DFT results

crystal	symmetry	system	functional	Γ_4ph/Γ_total of heat-carrying phonons at 600 K (r2SCAN, BTE) [%]	mean free path above which phonons carry half of the heat at 600 K (Boltzmann transport, r²SCAN) [nm]
Fe₈OsAl₆Si₉	P1̄, triclinic	temperature: 600	r2SCAN	4.6	33.2